Computed values

1. adsorbate-free In2O3(111) in the bixbyite structure, Cl atom (bonded to Mo) of intact adsorbed MoO2Cl2, at a coverage of 0.56/nm²: r2SCAN ΔSCF on r2SCAN+rVV10 geometries (remark: not checked against measurements; at best metastable, as a reacted form is lower) initial-state part of the Cl 2p3/2 shift (relative to Cl bonded to Mo in gaseous MoO2Cl2) -0.95 eV